{"compound": "Sr2HfTiO6", "space_group": "P21/c, No. 14", "method": "r2SCAN", "volume [A^3/atom]": 12.8}
{"compound": "TlBa2SbTe4", "space_group": "C2/m, No. 12", "method": "r²SCAN+rVV10", "volume [A^3/atom]": 38.0}